Simulation summary

crystal	space group	system	functional	remark	result
VO2 (vanadium oxide)	No. 87	-	PBEsol+DMFT	-	largest paramagnetic-state d-shell local moment at long times 0.714 μB; largest equal-time local magnetic moment of any d shell 1.586 μB; QP mass enhancement 2.072
Pt-Pd compound PtPd3	No. 187	-	hybrid DFT (HSE06)	-	mean density of states in a window of roughly ±0.4 eV centred on EF 1.277 states/eV per atom
V3PtS7Te	No. 160	-	DFT (LDA)	-	magnetic moment per atom 0.2 Bohr magnetons per atom
In5AlP4Sb2	No. 25	neutral Sb-on-In antisite defect (Sb(In)) (next to 3 P and 1 Sb), cell size N_atoms = 24	DFT (r2SCAN)	-	average outward movement of the atoms coordinating the defect site 0.096 Å; maximum atomic displacement in the host lattice 0.278 Å
Pt2S3Se	-	Te on the S site (Te(S)) (site 1 of 3) in a sheet, 16.7% Te-doped	HSEsol	doubtful	EA 4.0 eV
TiSe2	R-3m	sheet, 1 layer	DFT (LDA)	doubtful	workfunction 5.6 eV
La4NP2Bi	No. 63	-	MACE-MPA-0 (machine-learned potential)	-	heat of formation -1.4 eV atom⁻¹
RbCl3 (rubidium chloride)	No. 166	F on the Cl site (F(Cl)) (2-fold site), 8.33% F-doped	DFT (PBEsol)	-	calculated largest energy gap near the Fermi level 2.088 eV; calculated electronic gap between occupied and empty levels 1.726 eV